Simulation summary

[DFT-r2SCAN] monoclinic Y3Sc2SiTe5 in C2/m, #12, -0.8% (010) biaxial strain: calculated energy gap = 0.00 eV
[PBEsol+DMFT] trigonal Fe9Al2Si in P-3m1, #164: calculated energy gap = 0.00 eV
[DFT-HSE06] tetragonal SrCu2SiS4 in P-42c, #112, at 4.5 GPa: calculated energy gap = 2.11 eV; vs observed: SrCu2SiS4 (trigonal) at ambient pressure: band gap = 3.4 eV
[DFT-HSE06] orthorhombic MoO3 in Cmcm, #63, +2% [100] uniaxial strain: calculated energy gap = 1.10 eV; vs observed: unstrained MoO3 (Pnma): band gap = 2.9 eV (direct)
[DFT-PBEsol] orthorhombic CaRuCuSi2 in F222, #22, ordered variant in I-4m2: calculated energy gap = 0.00 eV
[DFT-PBEsol] tetragonal BaLaO in P4/nmm, #129 (remark: doubtful: it relaxed to a cell whose proportions differ from the given one's by over 8%): calculated energy gap = 0.00 eV
[LMBJ] C4H12F4O2S2Sn2 in P-1, at 6 GPa: calculated energy gap = 4.85 eV
[DFT-HSE06] trigonal ordered ZrSe1.2Te0.8 in P-3m1, #164, +1% (0001) biaxial strain: calculated energy gap = 0.00 eV